| Crystal | Symmetry | Method | Result | experimental value |
|---|---|---|---|---|
| SrAl₂O₄ | Ama2 | DFT-r2SCAN | heat of formation -3.31 eV atom⁻¹ | SrAl2O4 (α, P21): formation enthalpy -2338.9 kJ/mol (298 K) |
| BiCrO₃ | C2/c | DFT-PBE | theoretical density 8.49 g/cm3; energy relative to competing phases 54 meV atom⁻¹; cohesive energy 4.74 eV atom⁻¹ | density 8.715 g/cm³ (perovskite, from unit-cell volume) |
| BeBO2F | P21 | DFT-r2SCAN | heat of formation -2.92 eV atom⁻¹ | - |
| SrCaMgIrO₆ | P1 | DFT-r2SCAN | largest atomic magnetic moment 1.11 μB; saturation magnetization 0.00 T; energetic preference for ferromagnetism over the lowest-lying alternative ordering -70 meV per magnetic atom | - |
| LaHf₄Zn₈ | P6/mmm | DFT-r2SCAN | volume 17.9 Å^3/atom | - |
| LiIrSn₄ | I4/mcm | DFT-PBE | magnetic moment 0.00 μB/atom | - |
| rock salt HgS | - | r2SCAN+rVV10 | heat of formation -0.10 eV atom⁻¹ | HgS (phase not stated): formation enthalpy -58.2 kJ/mol (298 K) |
| pyrochlore Sm₂Ru₂O₇ | - | a test of r2SCAN's magnetic order (no splitting calculated) | mean altermagnetic spin-splitting energy calculated with the HSE06 hybrid functional 0.000 eV | - |